Relaxed structures from a DFT study of these cases:
- C on Ga's site with added H near the interface of SiO2 on the polar faces of GaN
- C on Ga's site near the interface of SiO2 on the polar faces of GaN

They can include metastable forms and reference structures, such as a clean host or a free molecule. Learned potentials proposed many of the starting structures, and made any amorphous part.

A periodic cell (CGa78H7N75O73Si33), relaxed in r2SCAN:
267
Lattice="11.4786 0 0 -0.4415 11.4701 0 0.483 -0.349 25.1699" pbc="T T T"
N 2.259 8.867 0.407
N 8.427 7.212 0.498
N 4.564 11.13 0.583
N 9.348 4.187 0.692
N 3.185 5.747 0.712
N 0.068 6.492 0.691
N 5.377 8.014 0.684
N 1.848 0.475 0.823
N 0.962 3.473 0.824
N 6.217 4.89 0.751
N 10.663 9.572 0.821
N 7.687 10.36 0.826
N 10.275 1.191 0.9
N 7.169 1.925 0.883
N 4.075 2.729 0.931
Ga 7.991 5.443 1.248
Ga 1.827 7.083 1.223
Ga 4.028 9.366 1.178
Ga 3.677 0.892 1.326
Ga 11.088 4.75 1.349
Ga 10.212 7.745 1.254
Ga 7.173 8.558 1.304
Ga 0.982 10.108 1.298
Ga 6.727 0.114 1.379
Ga 8.944 2.437 1.435
Ga 2.718 3.989 1.391
Ga 4.961 6.208 1.365
Ga 0.523 1.709 1.492
Ga 5.844 3.175 1.494
Ga 9.409 10.896 1.499
N 8.047 5.506 3.244
N 1.83 7.069 3.2
N 10.197 7.784 3.247
N 4.033 9.345 3.173
N 6.723 0.114 3.338
N 3.632 0.905 3.301
N 2.716 3.961 3.325
N 11.115 4.731 3.309
N 7.16 8.543 3.259
N 0.968 10.087 3.255
N 0.536 1.68 3.411
N 8.915 2.442 3.387
N 5.833 3.171 3.41
N 4.943 6.257 3.35
N 9.363 10.847 3.424
Ga 3.096 5.761 3.842
Ga 5.373 8.121 3.836
Ga 6.33 4.951 3.902
Ga 0.066 6.534 3.901
Ga 2.292 8.834 3.901
Ga 4.498 11.105 3.942
Ga 1.873 0.384 3.961
Ga 10.248 1.167 4.033
Ga 7.159 1.888 4.013
Ga 4.042 2.681 3.989
Ga 0.957 3.47 3.993
Ga 9.354 4.238 3.966
Ga 8.46 7.273 3.957
Ga 10.7 9.551 3.951
Ga 7.591 10.308 4.002
N 3.128 5.754 5.815
N 5.357 8.08 5.834
N 2.288 8.836 5.835
N 1.862 0.389 5.905
N 7.14 1.911 5.947
N 4.047 2.711 5.935
N 0.969 3.464 5.924
N 9.343 4.242 5.915
N 6.294 4.986 5.891
Ga 4.917 6.258 5.941
N 0.083 6.529 5.871
N 8.438 7.285 5.939
N 10.699 9.558 5.897
N 4.507 11.117 5.876
N 10.243 1.146 5.976
N 7.567 10.272 5.976
Ga 11.126 4.736 6.539
Ga 1.863 7.075 6.495
Ga 10.231 7.8 6.548
Ga 6.695 0.119 6.59
Ga 3.62 0.898 6.571
Ga 0.56 1.668 6.571
Ga 8.908 2.443 6.551
Ga 5.822 3.205 6.564
Ga 2.721 3.992 6.563
Ga 8.042 5.503 6.615
Ga 7.073 8.503 6.638
Ga 4.022 9.36 6.589
Ga 0.976 10.089 6.584
Ga 9.361 10.799 6.572
H 5.319 6.862 7.902
N 1.949 7.079 8.409
N 4.021 9.415 8.438
N 6.723 0.126 8.53
N 3.618 0.962 8.502
N 0.578 1.69 8.518
N 8.905 2.441 8.47
N 5.84 3.271 8.506
N 2.765 4.102 8.497
N 11.154 4.726 8.475
N 10.251 7.798 8.497
N 0.956 10.114 8.537
N 9.35 10.759 8.515
N 8.068 5.479 8.572
N 6.989 8.366 8.729
N 5.256 6.602 8.881
Ga 10.24 1.145 9.025
Ga 0.185 6.535 9.013
Ga 4.043 2.755 9.087
Ga 1.892 0.404 9.213
Ga 7.146 1.926 9.154
Ga 0.994 3.478 9.195
Ga 9.409 4.184 9.155
Ga 3.206 5.878 9.236
Ga 2.387 8.864 9.162
Ga 10.732 9.549 9.237
Ga 7.577 10.317 9.221
Ga 4.482 11.075 9.165
Ga 6.365 4.935 9.342
Ga 8.578 7.218 9.277
C 5.986 7.672 9.536
N 5.909 7.748 10.835
N 10.234 1.18 10.896
N 0.271 6.509 10.871
N 3.996 2.796 10.967
N 7.139 1.95 11.087
N 9.39 4.192 11.087
N 3.271 5.799 11.118
N 2.363 8.828 11.056
N 7.734 10.379 11.131
N 4.51 11.173 11.098
N 0.929 3.436 11.205
N 8.613 7.242 11.226
N 1.915 0.422 11.257
N 6.265 4.918 11.307
N 10.788 9.495 11.268
Ga 11.141 4.844 11.619
Ga 6.732 0.144 11.702
Ga 3.741 1.043 11.674
Ga 0.439 1.575 11.706
Ga 8.924 2.4 11.688
Ga 10.433 7.597 11.709
Ga 9.542 10.914 11.699
Ga 5.736 3.093 11.775
Ga 2.739 4.025 11.812
Ga 8.069 5.433 11.822
Ga 1.943 7.082 11.788
Ga 4.958 6.295 11.943
Ga 7.359 8.629 11.87
Ga 1.133 10.036 11.891
Ga 4.135 9.325 11.995
O 10.698 6.028 13.086
O 10.996 0.353 13.188
O 4.922 2.082 13.228
H 2.724 3.986 13.335
H 1.717 6.925 13.29
O 6.763 -0.035 13.468
O 9.004 2.036 13.462
O 8.242 5.304 13.604
O 7.438 8.971 13.654
O 1.513 9.787 13.655
O 4.873 6.405 13.768
Si 9.87 0.946 14.272
Si 9.668 5.586 14.277
Si 7.119 10.396 14.388
Si 5.015 2.437 14.828
O 8.563 11.123 14.764
O 6.114 3.652 14.9
Si 2.422 9.508 14.943
O 10.187 4.268 15.022
O 3.18 8.079 14.97
O 3.568 10.668 14.998
Si 3.992 6.692 15.104
O 2.894 5.487 15.294
O 9.678 6.854 15.288
O 3.563 2.916 15.356
O 10.635 1.685 15.493
O 1.035 3.51 15.69
O 6.143 10.247 15.689
O 5.485 1.211 15.761
Si 2.548 4.038 15.923
Si 10.951 3.208 15.964
Si 4.785 11.089 15.982
O 7.437 5.84 16.059
Si 6.837 4.315 16.19
O 1.541 9.59 16.292
O 4.859 6.781 16.516
Si 8.573 6.959 16.453
O 7.961 3.29 16.729
O 8.215 8.531 16.668
O 10.512 9.906 16.872
O 5.684 4.446 17.331
O 10.413 3.346 17.507
O 2.668 4.154 17.509
Si 0.512 9.615 17.503
Si 9.034 9.669 17.5
O 4.31 10.807 17.505
O 8.11 10.985 17.705
Si 5.324 5.949 17.849
O 9.176 6.493 17.884
Si 8.878 3.208 18.071
O 0.534 8.191 18.304
O 0.94 10.812 18.531
O 6.651 6.45 18.689
O 8.626 1.831 18.863
Si 2.792 4.904 18.911
O 4.108 5.858 18.909
Si 4.914 -0.157 19.03
Si 8.036 0.337 19.021
O 9.391 9.208 19.022
O 8.41 4.38 19.104
Si 8.181 5.987 19.064
O 6.446 0.322 19.194
O 1.5 5.834 19.206
O 4.003 1.17 19.268
Si 1.012 7.327 19.591
O 2.947 3.69 19.949
O 4.059 10.068 20.015
Si 1.217 -0.105 20.05
O 2.275 8.091 20.247
O 1.649 1.444 20.253
Si 3.138 2.125 20.263
Si 9.46 10.116 20.369
O 8.174 11.088 20.364
O 8.624 6.639 20.469
O 10.723 11.117 20.486
O 11.259 7.14 20.655
Si 2.889 9.417 20.94
O 1.72 10.529 21.059
Si 9.799 7.378 21.301
O 9.521 8.965 21.491
O 3.955 2.204 21.656
O 5.339 0.039 22.315
O 3.237 8.963 22.476
Si 4.813 1.473 22.788
O 9.674 6.759 22.828
O 5.718 8.96 23.412
O 4.89 4.461 23.51
O 11.04 4.569 23.527
O 1.099 7.647 23.477
O 6.024 2.232 23.571
O 9.733 2.219 23.614
O 8.338 4.419 23.631
O 2.296 5.049 23.559
O 6.958 6.56 23.643
O 1.084 1.206 23.714
O 7.771 -0.244 23.784
O 4.26 6.906 23.784
O 8.3 8.634 23.813
Si 2.249 8.718 23.755
O 9.893 10.648 23.815
Ga 5.583 10.704 23.763
O 3.668 1.021 23.92
Ga 0.719 5.902 23.896
Si 8.515 7.05 23.923
O 1.576 10.205 23.854
Si 9.763 3.759 24.036
Ga 6.578 4.001 23.953
Ga 10.823 0.891 24.092
Si 3.748 5.385 24.078
Si 5.717 7.553 24.075
Si 2.271 0.284 24.23
Si 8.424 10.169 24.225
H 7.634 1.536 25.026
H 1.439 3.063 24.97
H 11.081 9.346 24.974
H 4.646 2.401 25.086

A periodic cell (CGa78H7N75O73Si33, charge +1, net moment 1 μB), relaxed in r2SCAN:
267
Lattice="11.4786 0 0 -0.4415 11.4701 0 0.483 -0.349 25.1699" pbc="T T T"
N 2.297 8.853 0.424
N 8.459 7.206 0.49
N 4.585 11.121 0.58
N 9.381 4.186 0.684
N 6.241 4.888 0.728
N 3.218 5.739 0.704
N 0.117 6.482 0.696
N 5.408 8.019 0.664
N 1.881 0.467 0.843
N 1.008 3.476 0.845
N 10.712 9.57 0.796
N 7.721 10.371 0.825
N 10.314 1.204 0.886
N 7.192 1.944 0.88
N 4.104 2.732 0.964
Ga 8.008 5.432 1.232
Ga 1.875 7.067 1.244
Ga 10.258 7.743 1.214
Ga 4.066 9.356 1.184
Ga 6.748 0.131 1.341
Ga 3.712 0.89 1.329
Ga 11.117 4.746 1.346
Ga 4.993 6.209 1.344
Ga 7.2 8.56 1.278
Ga 1.026 10.095 1.304
Ga 8.974 2.438 1.42
Ga 2.758 4.006 1.429
Ga 0.56 1.712 1.491
Ga 5.873 3.198 1.515
Ga 9.465 10.901 1.454
N 8.045 5.485 3.225
N 1.889 7.049 3.24
N 10.26 7.785 3.206
N 7.199 8.55 3.237
N 4.082 9.325 3.198
N 6.73 0.145 3.307
N 3.668 0.897 3.325
N 11.136 4.729 3.313
N 4.978 6.266 3.295
N 1.015 10.073 3.275
N 0.577 1.686 3.417
N 8.942 2.438 3.382
N 5.855 3.205 3.436
N 2.759 3.986 3.37
N 9.432 10.858 3.381
Ga 5.42 8.064 3.848
Ga 9.364 4.242 3.946
Ga 3.208 5.78 3.931
Ga 0.108 6.528 3.887
Ga 8.52 7.25 3.85
Ga 2.34 8.817 3.907
Ga 10.733 9.543 3.931
Ga 7.639 10.356 3.877
Ga 4.535 11.085 3.931
Ga 1.903 0.381 3.954
Ga 10.283 1.175 4.014
Ga 7.177 1.913 3.995
Ga 4.072 2.682 3.995
Ga 0.99 3.482 3.99
Ga 6.304 5.01 3.961
N 8.528 7.242 5.799
N 5.473 8.074 5.841
N 7.638 10.393 5.82
N 1.884 0.374 5.917
N 7.147 1.93 5.944
N 0.99 3.468 5.93
N 9.348 4.246 5.908
N 6.275 5.027 5.932
N 3.228 5.778 5.895
N 0.106 6.524 5.872
N 2.351 8.818 5.887
N 10.729 9.552 5.901
N 4.535 11.073 5.92
N 10.277 1.167 5.971
N 4.062 2.686 5.958
Ga 7.272 8.587 6.339
Ga 6.746 0.133 6.534
Ga 8.922 2.453 6.528
Ga 2.745 4 6.55
Ga 11.128 4.73 6.52
Ga 4.977 6.33 6.514
Ga 1.877 7.031 6.492
Ga 10.24 7.784 6.537
Ga 4.127 9.279 6.501
Ga 9.395 10.823 6.541
Ga 3.642 0.876 6.551
Ga 0.586 1.672 6.559
Ga 5.836 3.235 6.552
Ga 8.037 5.522 6.562
Ga 1.005 10.071 6.563
H 7.863 8.77 7.842
N 1.852 7.018 8.423
N 6.74 0.111 8.505
N 3.662 0.819 8.512
N 0.596 1.651 8.522
N 8.886 2.453 8.461
N 5.808 3.298 8.511
N 2.73 4.028 8.5
N 11.102 4.701 8.468
N 7.97 5.54 8.54
N 4.951 6.604 8.549
N 10.143 7.783 8.511
N 4.254 9.035 8.537
N 9.363 10.779 8.507
N 1.025 10.049 8.55
C 5.27 8.005 8.857
Ga 10.234 1.157 9.012
Ga 0.073 6.512 9.003
Ga 7.13 1.96 9.125
Ga 4.037 2.7 9.06
Ga 9.328 4.228 9.12
Ga 2.325 8.724 9.146
Ga 4.568 11.025 9.137
Ga 1.897 0.368 9.226
Ga 0.956 3.457 9.18
Ga 3.168 5.817 9.189
Ga 10.709 9.52 9.204
Ga 7.563 10.29 9.218
Ga 6.214 5.085 9.26
Ga 8.329 7.291 9.265
N 6.44 8.356 9.296
N 10.218 1.176 10.887
N 3.968 2.735 10.941
N 0.211 6.512 10.864
N 7.105 1.935 11.073
N 9.326 4.208 11.057
N 3.231 5.76 11.105
N 2.389 8.777 11.075
N 4.534 11.103 11.105
N 0.882 3.423 11.204
N 8.492 7.274 11.223
N 10.785 9.476 11.247
N 7.739 10.338 11.151
N 1.919 0.391 11.277
N 6.187 4.963 11.26
Ga 11.082 4.833 11.607
Ga 4.104 9.331 11.602
Ga 6.795 0.142 11.725
Ga 3.74 1.023 11.732
Ga 0.42 1.562 11.704
Ga 8.908 2.411 11.655
Ga 5.702 3.102 11.72
Ga 10.342 7.584 11.684
Ga 9.537 10.903 11.69
Ga 2.698 3.979 11.787
Ga 7.999 5.443 11.793
Ga 1.88 6.985 11.787
N 5.459 8.05 11.832
Ga 1.089 10.019 11.901
Ga 7.316 8.621 12.025
Ga 4.879 6.191 12.082
O 10.618 6.033 13.056
O 10.949 0.333 13.187
O 4.887 2.033 13.198
H 2.732 3.962 13.312
H 1.683 6.923 13.297
O 8.939 2.014 13.421
O 6.2 11.248 13.454
O 8.176 5.291 13.574
O 1.527 9.754 13.629
O 7.549 8.966 13.795
O 4.782 6.22 13.901
Si 9.825 0.963 14.263
Si 9.599 5.578 14.259
Si 7.102 10.377 14.468
Si 4.962 2.433 14.808
O 8.489 11.193 14.802
O 6.077 3.628 14.866
O 3.196 8.069 14.884
Si 2.408 9.485 14.941
O 10.148 4.258 14.98
O 3.565 10.634 14.957
Si 3.907 6.648 15.197
O 3.512 2.943 15.305
O 9.615 6.837 15.273
O 2.755 5.507 15.409
O 10.599 1.701 15.464
O 5.423 1.205 15.738
O 0.984 3.501 15.722
O 6.109 10.258 15.754
Si 10.895 3.217 15.963
Si 2.492 4.012 15.974
O 7.36 5.852 16.027
Si 4.734 11.089 15.995
Si 6.778 4.319 16.163
O 1.533 9.551 16.28
Si 8.513 6.949 16.443
O 4.76 6.799 16.599
O 7.907 3.306 16.712
O 8.183 8.524 16.67
O 10.502 9.865 16.851
O 5.615 4.443 17.29
O 10.347 3.35 17.494
Si 0.498 9.586 17.5
Si 9.028 9.648 17.498
O 4.202 10.822 17.494
O 2.669 4.043 17.556
O 8.122 10.974 17.689
Si 5.268 5.92 17.891
O 9.115 6.458 17.863
Si 8.813 3.201 18.064
O 0.532 8.161 18.29
O 0.918 10.789 18.52
O 6.605 6.419 18.703
O 8.563 1.816 18.836
Si 2.747 4.84 18.944
Si 4.867 -0.171 19.029
Si 8.007 0.31 18.998
O 4.072 5.781 18.96
O 9.382 9.184 19.015
O 6.415 0.264 19.136
O 8.355 4.359 19.11
Si 8.142 5.967 19.069
O 1.456 5.79 19.168
O 3.993 1.171 19.297
Si 1.001 7.288 19.576
O 2.865 3.655 20.012
O 4.019 10.048 20.003
Si 1.19 -0.153 20.053
O 2.286 8.022 20.227
O 1.642 1.382 20.295
Si 3.112 2.094 20.309
O 8.139 11.065 20.344
Si 9.43 10.1 20.361
O 8.611 6.628 20.457
O 10.686 11.107 20.467
O 11.248 7.129 20.64
Si 2.867 9.361 20.927
O 1.66 10.431 21.047
Si 9.789 7.366 21.288
O 9.498 8.95 21.482
O 3.944 2.192 21.689
O 5.351 0.04 22.308
O 3.247 8.928 22.457
Si 4.835 1.471 22.803
O 9.68 6.751 22.814
O 5.736 8.952 23.379
O 4.921 4.462 23.492
O 11.068 4.576 23.522
O 2.327 5.033 23.545
O 1.119 7.643 23.495
O 6.051 2.228 23.575
O 9.769 2.222 23.599
O 8.367 4.418 23.625
O 6.978 6.558 23.632
O 1.13 1.195 23.72
Ga 5.601 10.691 23.744
O 7.786 -0.249 23.788
O 4.276 6.903 23.784
O 8.322 8.632 23.823
Si 2.285 8.699 23.759
O 9.917 10.655 23.809
Ga 6.606 3.998 23.944
Ga 0.762 5.891 23.898
Si 8.535 7.044 23.916
O 1.636 10.196 23.866
O 3.713 1.012 23.957
Si 9.794 3.761 24.025
Ga 10.862 0.898 24.076
Si 3.776 5.375 24.07
Si 5.737 7.552 24.058
Si 2.313 0.275 24.248
Si 8.449 10.171 24.219
H 11.151 9.344 24.949
H 7.644 1.577 25.022
H 1.503 3.073 24.99
H 4.67 2.412 25.118

A periodic cell (CGa78H7N75O73Si33), relaxed in r2SCAN:
267
Lattice="11.4786 0 0 -0.4415 11.4701 0 0.483 -0.349 25.1699" pbc="T T T"
N 2.317 8.86 0.42
N 8.475 7.216 0.504
N 4.612 11.126 0.592
N 9.394 4.197 0.691
N 6.265 4.891 0.728
N 3.229 5.744 0.705
N 0.129 6.494 0.709
N 5.427 8.022 0.674
N 1.906 0.473 0.839
N 1.019 3.482 0.839
N 10.729 9.578 0.823
N 7.741 10.37 0.835
N 10.33 1.203 0.898
N 7.214 1.94 0.882
N 4.123 2.735 0.95
Ga 10.268 7.75 1.249
Ga 4.086 9.36 1.198
Ga 3.736 0.896 1.339
Ga 8.027 5.446 1.256
Ga 5.008 6.208 1.347
Ga 1.891 7.077 1.253
Ga 7.215 8.564 1.309
Ga 1.05 10.101 1.313
Ga 6.776 0.129 1.371
Ga 8.992 2.446 1.428
Ga 2.774 4.005 1.423
Ga 11.134 4.754 1.355
Ga 0.58 1.716 1.492
Ga 5.892 3.197 1.508
Ga 9.474 10.904 1.487
N 8.07 5.515 3.246
N 1.908 7.066 3.241
N 10.26 7.793 3.241
N 4.107 9.334 3.2
N 6.768 0.142 3.33
N 3.694 0.903 3.32
N 11.157 4.741 3.314
N 4.991 6.256 3.285
N 7.204 8.557 3.262
N 1.044 10.082 3.279
N 0.598 1.69 3.412
N 8.964 2.458 3.381
N 5.877 3.2 3.421
N 2.774 3.981 3.354
N 9.437 10.863 3.411
Ga 3.217 5.776 3.922
Ga 0.13 6.541 3.899
Ga 8.514 7.28 3.927
Ga 5.424 8.05 3.868
Ga 2.375 8.83 3.93
Ga 10.762 9.557 3.939
Ga 4.563 11.096 3.943
Ga 1.93 0.392 3.961
Ga 10.302 1.192 4.016
Ga 7.203 1.92 4.003
Ga 4.095 2.69 3.998
Ga 1.008 3.488 3.99
Ga 9.384 4.261 3.958
Ga 6.326 5.004 3.957
Ga 7.651 10.341 3.953
N 5.438 8.02 5.829
N 1.918 0.394 5.915
N 7.186 1.943 5.94
N 0.996 3.476 5.92
N 9.371 4.278 5.911
N 6.312 5.004 5.899
N 3.218 5.757 5.862
N 0.132 6.549 5.876
N 8.498 7.309 5.904
N 2.408 8.841 5.91
N 10.777 9.576 5.893
N 7.65 10.356 5.912
N 4.576 11.101 5.909
N 10.298 1.19 5.962
N 4.088 2.696 5.952
Ga 8.95 2.481 6.538
Ga 11.152 4.752 6.527
Ga 4.974 6.252 6.507
Ga 1.923 7.046 6.496
Ga 10.27 7.818 6.527
Ga 7.157 8.583 6.498
Ga 4.204 9.31 6.532
Ga 9.441 10.843 6.524
Ga 6.77 0.165 6.575
Ga 3.677 0.89 6.564
Ga 0.612 1.683 6.562
Ga 5.864 3.233 6.563
Ga 2.751 3.992 6.553
Ga 8.041 5.533 6.587
Ga 1.055 10.09 6.572
N 1.943 7.051 8.422
N 6.786 0.21 8.531
N 3.681 0.87 8.518
N 0.631 1.669 8.516
N 8.933 2.499 8.465
N 5.838 3.256 8.511
N 2.701 3.98 8.491
N 11.135 4.744 8.469
N 4.907 6.121 8.454
N 10.203 7.841 8.482
N 7.001 8.694 8.472
N 4.508 9.273 8.504
N 1.105 10.075 8.541
N 9.491 10.842 8.473
N 7.986 5.561 8.555
H 5.076 7.043 8.834
Ga 10.293 1.222 9.019
Ga 0.136 6.558 8.99
Ga 4.051 2.721 9.083
Ga 9.358 4.274 9.137
Ga 1.935 0.397 9.246
Ga 7.171 2.011 9.152
Ga 0.962 3.466 9.194
Ga 3.157 5.722 9.213
Ga 8.433 7.332 9.194
Ga 2.434 8.765 9.164
C 5.735 8.81 9.151
Ga 10.797 9.559 9.209
Ga 7.737 10.497 9.166
Ga 4.594 11.165 9.243
Ga 6.236 4.998 9.302
N 5.73 8.651 10.431
N 0.187 6.545 10.849
N 10.251 1.243 10.891
N 3.972 2.754 10.961
N 2.413 8.785 11.039
N 7.104 2.022 11.093
N 9.317 4.255 11.071
N 3.181 5.749 11.123
N 7.807 10.499 11.092
N 0.877 3.454 11.207
N 8.488 7.314 11.152
N 10.819 9.516 11.234
N 4.533 11.077 11.182
N 1.938 0.418 11.284
N 6.141 5.063 11.307
Ga 11.079 4.869 11.602
Ga 6.767 0.207 11.707
Ga 0.453 1.599 11.719
Ga 8.911 2.45 11.675
Ga 10.339 7.631 11.662
Ga 7.3 8.734 11.716
Ga 4.25 8.997 11.695
Ga 9.597 10.966 11.68
Ga 3.784 1.017 11.761
Ga 5.684 3.186 11.76
Ga 2.696 3.993 11.818
Ga 7.961 5.495 11.796
Ga 1.866 7.021 11.761
Ga 1.172 10.024 11.884
Ga 4.752 6.415 12.222
O 10.612 6.069 13.057
O 10.995 0.374 13.191
O 4.856 2.074 13.218
H 2.658 3.916 13.343
H 1.652 6.956 13.271
O 8.954 2.005 13.431
O 6.701 0.007 13.467
O 7.262 8.992 13.527
O 8.183 5.298 13.575
O 1.47 9.705 13.637
O 4.688 6.06 14.022
Si 9.818 0.923 14.249
Si 9.608 5.572 14.255
Si 7.048 10.394 14.341
O 8.529 11.061 14.679
Si 4.944 2.428 14.824
O 6.08 3.598 14.893
Si 2.377 9.45 14.932
O 3.535 10.6 14.946
O 10.169 4.245 14.97
O 3.141 8.022 14.965
O 3.507 2.954 15.341
Si 3.826 6.593 15.277
O 9.602 6.806 15.302
O 10.508 1.652 15.512
O 2.635 5.493 15.528
O 5.376 1.184 15.75
O 6.097 10.243 15.66
O 0.96 3.393 15.754
Si 10.858 3.173 15.967
Si 2.445 3.966 16.02
O 7.317 5.846 16.044
Si 4.72 11.057 15.957
Si 6.754 4.308 16.182
O 1.497 9.564 16.276
Si 8.482 6.924 16.452
O 8.15 8.504 16.646
O 7.9 3.312 16.729
O 4.687 6.756 16.682
O 10.465 9.856 16.857
O 5.602 4.408 17.324
O 10.329 3.341 17.505
Si 0.468 9.58 17.491
Si 8.981 9.633 17.479
O 4.227 10.77 17.473
O 2.631 3.955 17.606
O 8.067 10.957 17.673
Si 5.229 5.868 17.944
O 9.068 6.449 17.883
Si 8.8 3.189 18.078
O 0.509 8.158 18.293
O 0.889 10.781 18.516
O 8.543 1.796 18.836
O 6.567 6.377 18.756
Si 4.835 -0.182 18.998
Si 7.967 0.296 18.989
Si 2.699 4.784 18.974
O 4.046 5.69 19.024
O 9.322 9.163 19.001
O 6.376 0.274 19.144
O 8.347 4.337 19.139
Si 8.114 5.943 19.096
O 3.941 1.157 19.243
O 1.421 5.764 19.152
Si 0.988 7.268 19.564
O 3.969 10.057 19.994
Si 1.154 -0.2 20.059
O 2.771 3.612 20.063
O 2.298 7.971 20.204
Si 3.092 2.055 20.308
Si 9.387 10.079 20.343
O 8.094 11.041 20.332
O 1.638 1.313 20.353
O 10.639 11.092 20.444
O 8.602 6.603 20.479
O 11.241 7.124 20.64
Si 2.842 9.322 20.913
O 1.584 10.332 21.038
Si 9.783 7.354 21.294
O 9.477 8.937 21.47
O 3.996 2.159 21.642
O 5.371 0.019 22.326
O 3.246 8.902 22.439
Si 4.864 1.462 22.79
O 9.693 6.755 22.826
O 5.745 8.955 23.39
O 4.929 4.451 23.506
O 11.084 4.584 23.531
O 2.338 5.053 23.545
O 1.12 7.658 23.507
O 6.08 2.229 23.55
O 9.794 2.225 23.612
O 8.383 4.413 23.617
O 6.998 6.561 23.643
O 1.143 1.196 23.725
O 7.814 -0.247 23.79
O 4.302 6.901 23.786
O 8.336 8.637 23.827
Si 2.3 8.703 23.759
Ga 5.628 10.693 23.77
O 9.941 10.651 23.817
O 3.725 1.038 23.938
Ga 6.623 3.998 23.947
Ga 0.771 5.904 23.913
Si 8.551 7.052 23.932
O 1.673 10.209 23.856
Si 9.809 3.767 24.034
Ga 10.879 0.895 24.092
Si 3.789 5.379 24.076
Si 5.757 7.556 24.071
Si 2.337 0.286 24.247
Si 8.472 10.172 24.233
H 7.671 1.559 25.026
H 1.508 3.079 24.985
H 11.158 9.347 24.975
H 4.68 2.41 25.104
